With r²SCAN+rVV10, we obtain for a free-standing (100) film of 6 cation layers cut from α-PbO2-type (Pbcn) TiO2 (indexed on a 4.5 × 5.5 × 4.9 Å cell, with 3 H2O taken up on each face per 27 Å² cell) (remark: not checked against measurements) a ⟨d$_M$–O⟩ for surface μ_3-O of 1.97 Å, an avg. Bader charge of surface O (CN = 3) of -1.18 e, an average M–OH bond length for surface OH coordinated to 1 cation of 1.86 Å, an average q$_{Bader}$ of surface OH bound to 1 cation of -0.58 e, an avg. M–OH bond length (surface OH, bound to 2 cations) of 1.99 Å and an average Bader charge on surface OH groups coordinated to 2 metal atoms of -0.59 e.